Within PET-OMAD-S (machine-learned potential), ordered AlP₀.₅Sb₀.₅ (P3m1) (biaxial ε∥ = +2%, (0001) plane) (remark: without LO-TO splitting) is found to have a highest optical phonon frequency at Γ of 397 1/cm.
stannite-type Cu₂ZnSiTe₄ (biaxial ε∥ = +2.4%, (100) plane) was studied in r2SCAN meta-GGA, where its lattice parameter c equals 12.19 angstrom, its ρ equals 5.593 g/cc, its mean NN distance equals 2.589 angstrom, its d_min(Te–first shell) equals 2.575 angstrom, its longest Te bond length in the first coordination shell equals 2.689 angstrom and its strain perpendicular to the (100) plane equals -2.673 %. As measured, unstrained Cu2ZnSiTe4 (stannite, I-42m) has a density of 5.77 g/cm³ (300 K, X-ray). As measured, unstrained Cu2ZnSiTe4 (tetragonal, I-42m) has a = 5.98, c = 11.78 Å.
TaW₅ (Cmmm) was studied in DFT (PBEsol), where its V/N equals 16 A^3/atom.
Mg₃Mn₃Se₄Te₂ (P3m1) was studied in CHGNet 0.3.0+D3(BJ) (machine-learned potential) (remark: not the ground state; without LO-TO splitting), where its highest optical phonon frequency at Γ equals 245 1/cm.
β-NaFeO2-type magnesium silicon nitride (biaxial ε∥ = +0.8%, (001) plane) was studied in DFT (PBEsol), where its softest optical mode frequency at q = 0 (negative if unstable) equals 215.8 1/cm, its average electronic part of the relative permittivity equals 4.435 and its n_avg (long-wavelength limit, mean over directions) equals 2.106.
FePdCu2 (P4mm) (-2% uniaxial strain along [100]) was studied in DFT (PBEsol), where its V/N equals 12 A^3/atom.
Within AM05, Ti2TaMo3 (Cmmm) is found to have a ΔHf of -0.1 eV/atom.
Within SevenNet-l3i5 (machine-learned potential), Sc₈Li₃Mg (Cm) is found to have a V/N of 23 A^3/atom.